We ran r²SCAN on ErScO$_3$ [Pnma] (remark: 4f moments left out) and found that its magnetization M is 0.0 μB per atom. When BiI$_2$Cl [C2/m] is calculated with r²SCAN+rVV10, the magnetization M is 0.0 μB per atom. When Li$_3$TaO$_4$ [C2/m] is calculated with r²SCAN, the magnetization M is 0.0 μB per atom. We ran r²SCAN+rVV10 on K$_3$BaSbTe [Pmmn] and found that its magnetization M is 0.0 μB per atom. When ordered Hg$_{0.5}$Zn$_{0.5}$I$_2$ [P2$_1$/m] is calculated with HSE06+D3, the magnetization M is 0.0 μB per atom. We ran r²SCAN, of the electrons alone, at long wavelengths on BaThN$_2$ [P6$_3$/mmc] and found that its real part of the refractive index is 2.810 and its birefringence Δn is 0.034. When TlGaTe$_2$ [I4/mcm] is calculated with PBEsol, on the structure from r²SCAN+rVV10, the electronic dielectric constant calculated with PBEsol is 14.47. We ran r²SCAN on kesterite Cu$_2$ZnGeSe$_4$ and found that its DOS effective mass of electrons m$_{de}$ is 0.07 m₀, its smallest principal value of the conduction-band effective mass tensor is 0.07 m₀, its electron effective mass in the heaviest direction is 0.08 m₀, its vertical energy gap from the conduction band edge to the next band up is 1.62 eV, its density of states effective mass of holes m$_{dh}$ is 0.82 m₀ and its hole effective mass in the lightest direction is 0.52 m₀. We ran r²SCAN+rVV10 on La2PdSb2 [P-4m2] and found that its heat of formation is -1.3 eV per atom. When LiSnP [P6$_3$mc] is calculated with r²SCAN, the heat of formation is -0.4 eV per atom. When KCuZrSe$_3$ [Cmcm] is calculated with r²SCAN+rVV10, the mass density is 5.03 g/cc, the decomposition energy (negative if stable) is -56 meV per atom and the E$_{coh}$ per atom is 4.51 eV per atom. When layered hexagonal AlN [P6$_3$/mmc] is calculated with r²SCAN+rVV10, the magnetization M is 0.0 μB per atom.